Computed values

Formula, System, Method, Remark, Result
tetragonal P4mm PbZr0.5Ti0.5O3(001) ferroelectric capacitor with Cu(001) electrodes under short-circuit boundary conditions, "16 cation planes thick, ending in (Zr,Ti)O2 below and PbO above, ordered alloy, fcc Cu strained to fit the film, single domain, polarized toward the top interface, planes counted from the interface that the polarization points away from", r²SCAN+rVV10, not checked against measurements, plane-resolved DOS at E = EF in cation plane no. 7 3.2e-06 per eV per cation; plane-resolved DOS at E = EF in cation plane no. 8 2.4e-07 per eV per cation; plane-resolved DOS at E = EF in cation plane no. 9 1.6e-06 per eV per cation; plane-resolved DOS at E = EF in cation plane no. 10 2.4e-06 per eV per cation; plane-resolved DOS at E = EF in cation plane no. 11 3e-05 per eV per cation; plane-resolved DOS at E = EF in cation plane no. 12 0.00010 per eV per cation
one Zr atom adsorbed on bare β-Mo2N-type tetragonal W2N(001), -, r²SCAN+rVV10, "this method missed its lab check on barriers; the slab's magnetism may be an artefact; the surface is metastable, as it has a lower form", lowest-barrier direction's hop activation energy 1.087 eV
reaction CN* → C* + N* on Al/Co-terminated CoAl(110) precovered with 4.4 N per nm², 0.91 nm² of surface per periodic cell, rev-vdW-DF2, this method missed its lab check on clean surfaces' barriers; the surface itself rearranges, "forward barrier Ea,fwd, referenced to the adsorbed reactant 2.16 eV; ΔETS relative to the clean surface (gas-phase reference for both) 0.45 eV"
"ZB ZnS(110) at a coverage of 1 H2S per top-layer Zn (2/3 as H2S*, 1/3 as SH* + H*)", "band of the Si-S stretch of SH bonded to Si and Zn (one mode per cell) at the reacting site after the step S-H* + SiMe3(NMe2) → S-SiMe3* + HNMe2, cell covering 1.2 square nanometres", r²SCAN+rVV10, the product may have lower forms, harmonic normal-mode frequency 416 cm^-1; harmonic frequency of the deuterated isotopologue (D replacing H) 394 cm^-1
InGaZnO4 (R3m) with Mn on 11.1% of the Ga sites (1.4×10²¹ cm⁻³), "crystal with Ga and Zn in separate layers, periodic array of neutral dopants, at the undoped r2SCAN lattice, no spin-orbit coupling", r²SCAN, not checked against measurements, total magnetic moment per dopant 4 Bohr magnetons; magnetisation projected onto the Mn atom 3.66 Bohr magnetons; magnetic moment on the atoms neighboring Mn 0.09 Bohr magnetons
a-InGaZnO (In:Ga:Zn = 5:1:6), "O atom (bonded to 2 In and 1 Zn; 2.61 Å from the defect) at an O vacancy with one H 2.7 Å away (charge -1; as H on metal; the missing O was bonded to 1 In, 1 Ga and 1 Zn; the metals nearest to the vacant site are Ga at 1.6 Å, Zn at 1.7 Å, In at 2.3 Å, Zn at 3.2 Å and Zn at 3.7 Å)", r²SCAN, "such values missed their lab check; a learned potential made the glass; it may ionize in a larger cell; metals trap two of the electrons, and in HSE06 such forms are almost never as stable as charge +1", ¹⁷O QCC (C_Q) 1.89 MHz; quadrupolar asymmetry parameter ηQ 0.34
F/W(110) at a coverage of 21.2 atoms/nm², "recoil ejection of F from the surface, PKA: outermost F with 1 F–W bond to the surface, direction: outward normal, cell: 0.85 nm², temperature: 0 K", r²SCAN, this method missed its lab check on differences between elements' cohesive energies, ΔE for removal of neutral F to infinity (all atoms frozen) 6.38 eV
CH3OH* → CH2OH* + H* on Mo(110) precovered with 1.8 CH2CHCHCH2/nm², 1.12 nm² of surface per periodic cell, rev-vdW-DF2, the layer has a lower arrangement that the search missed, d(C–H) at the transition state for the bond being cleaved 1.46 Å; magnitude of the imaginary frequency at the transition state in the rigid-slab approximation 1096 cm^-1; net adsorbate charge at the transition state from Bader analysis -0.40 e; ΔE_ZPE‡ for the forward reaction -0.18 eV